Calculated properties

r2SCAN meta-GGA run on Li9NS3 (space group Pm-3m) finished: ωLO,max = 559 cm⁻¹
HSE06 + spin-orbit coupling run on YMoN3 (space group P21/m), electrons finished: thermoelectric power at 300 K and a carrier density of 1e+18 cm⁻³ = -485 uV/K, thermoelectric power at 300 K and a carrier density of 1e+19 cm⁻³ = -290 uV/K, thermoelectric power at 300 K and a carrier density of 1e+20 cm⁻³ = -118 uV/K, thermoelectric power at 300 K and a carrier density of 1e+21 cm⁻³ = -36 uV/K
r2SCAN meta-GGA run on rhombohedral NaSmS₂ (space group R3̄m) finished: phonon free energy Fph(50 K) = 32 meV per atom, phonon free energy Fph(100 K) = 28 meV per atom, phonon free energy Fph(200 K) = 10 meV per atom, phonon free energy Fph(298 K) = -19 meV per atom, phonon free energy Fph(600 K) = -150 meV per atom, phonon free energy Fph(1000 K) = -383 meV per atom
r²SCAN + spin-orbit coupling run on Ba4Te3Se (space group Cmmm) finished: σaa/τ at zero doping and T = 900 K = 0.00018 ×10¹⁸ per Ω m s, intrinsic σ/τ along b at 900 K = 0.00017 ×10¹⁸ per Ω m s, σc/τ (undoped, 900 K) = 0.00019 ×10¹⁸ per Ω m s
r2SCAN meta-GGA run on orthorhombic lithium orthoplumbate (Li₄PbO₄) (space group Cmcm) finished: phonon free energy Fph(50 K) = 71 meV per atom, phonon free energy Fph(100 K) = 70 meV per atom, phonon free energy Fph(200 K) = 63 meV per atom, phonon free energy Fph(298 K) = 49 meV per atom, phonon free energy Fph(600 K) = -29 meV per atom, phonon free energy Fph(1000 K) = -187 meV per atom
r2SCAN meta-GGA run on monoclinic Cs₂S₂O₃·H₂O (space group C2/m) finished: static dielectric constant κ = 6.4
r²SCAN+U run on Sr3CrO5 (space group I4/mcm) (remark: has imaginary modes; without LO-TO splitting) finished: top zone-centre optical mode = 797 cm⁻¹
r2SCAN meta-GGA run on triclinic MnAl₂SeS₃ (space group P1) finished: specific heat capacity at constant volume cV (T = 298 K) = 0.534 J g⁻¹ K⁻¹